DFT results

Q: What does GGA-PBEsol give for InLuSc2Se8Tl4 (C2/m)?
A: The V/N is 25.9 Å³ per atom.

Task: estimate the HLE17 result for the PdSeTe(0 1 0) surface (P21/m) (d_slab = 9.8 Å).
Answer: computed E_g 0.00 eV

Task: estimate the r²SCAN result for the GaMn2Mo(1 1 0) surface (Fm-3m) (d_slab = 4.1 Å) (remark: doubtful).
Answer: mean distance to the closest neighbouring atom 2.615 Å, extent of the slab's atomic coordinates along the surface normal 2.534 Å and minimum nearest-neighbour distance 2.582 Å

Q: What does HSE give for the (001) surface of Ca2ZnO3 (Immm) (14.5 Å film)?
A: The computed E_g is 2.51 eV.

Task: estimate the r²SCAN result for substitutional Cd on the Ga site (Cd_Ga) (site 2 of 3) in GaInN2 (Pm) (substitution level 1/6).
Answer: lattice parameter along the a axis 5.829 Å, length of lattice vector b 3.393 Å, unit-cell parameter c 8.382 Å, mean dopant–neighbour distance over the 4 closest atoms 2.201 Å and relative change in mean atomic volume 2.896 %

Task: estimate the r²SCAN result for substitutional I on the Te site (I_Te) in KTe2Tl (I4/mcm) (substitution level 1/16).
Answer: lattice parameter along the a axis 8.728 Å, unit-cell parameter c 7.521 Å, mean dopant–neighbour distance over the 2 closest atoms 3.233 Å and relative change in mean atomic volume 0.007 %

Task: estimate the PET-OMat-S (machine-learned potential) result for AsBi2Cd2Ge2P (C2).
Answer: G_H 16.45 GPa, VRH Young's modulus 43.60 GPa, frequency of the highest optical mode at Γ in the computed cell 300.6 cm^-1, energy of mixing ΔE_mix (reference states: Cd2Ge2PAs3 and Cd2Ge2PBi3, both in space group C2) 31.58 meV per atom, VRH Poisson's ratio 0.325 and speed of sound (longitudinal, polycrystalline) 3.205 km s⁻¹

Q: What does N12 give for the Co2RhSc3(1 0 1) surface (P4/mmm) (d_slab = 11.8 Å)?
A: The spin polarization near E_F is 14.41 % and the maximum spin magnetic moment on a single atom is 1.140 Bohr magnetons.

Q: What does GGA-PBEsol give for the Al2Cu3Ti(10-10) surface (P63/mmc) (d_slab = 7.1 Å)?
A: The surface energy per unit area is 2.02 J m-2.

Task: estimate the r²SCAN result for MoAs2 (molybdenum diarsenide) (C2/m).
Answer: formation energy -0.28 eV atom⁻¹

Q: What does HISS give for a neutral missing W atom (v_W) (site 1 of 2) in S8TaW3 (Imm2) (24 atoms per supercell)?
A: The average DOS within approximately ±0.4 eV of the Fermi level is 0.179 states/eV per atom.

Q: What does DFT-LDA give for substitutional Mo on the Ge site (Mo_Ge) (6-fold site) in Ge3N4 (germanium nitride) (I41/amd) (substitution level 1/12) (remark: doubtful: it includes the strain energy of another functional's geometry)?
A: The substitution energy E_sub is 1.25 eV.

Task: estimate the GGA-PBEsol result for a neutral missing Au atom (v_Au) in Au2GaTi (P4/mmm) (32 atoms per supercell).
Answer: average outward displacement of the defect's nearest neighbors -0.061 Å and greatest distance moved by any host atom 0.307 Å

Task: estimate the optB88-vdW result for PtZn3 (Pmmn).
Answer: average DOS within approximately ±0.2 eV of the Fermi level 0.281 states/eV per atom

Task: estimate the SevenNet-0 (machine-learned potential) result for BaCaO12Pb2Sn4 (P4/mmm) (remark: doubtful: the cell and its end members may not have kept one structure).
Answer: energy of mixing ΔE_mix (reference states: BaPbSn2O6 and CaPbSn2O6, both in space group P4/mmm) 3.478 meV per atom

Q: What does r²SCAN give for KNa2P (Pmmn)?
A: The formation energy is -0.41 eV atom⁻¹.